DFT results

At the PBEsol+DMFT level, WNbS2Se2 (Amm2) shows a largest persistent d-electron local moment in the paramagnet of 0.240 μ_B, a largest equal-time local magnetic moment of any d shell of 1.691 μ_B and an effective mass enhancement of 1.133.